formula; space group; experiment; method; total magnetic moment per atom [μ_B/atom]
Fe2VO4 (vanadium ferrite); Imma; Fe2VO4 (spinel, Fd-3m): saturation moment per atom = 0.103 μB; r²SCAN+U; 0.14
Al3Si4Sb3; R-3m; -; r²SCAN+rVV10; 0.00
Ca2VO4F; P21/c; -; r2SCAN meta-GGA; 0.00
AlNi2BiO6; Pca2_1; -; r²SCAN+U+rVV10; 0.20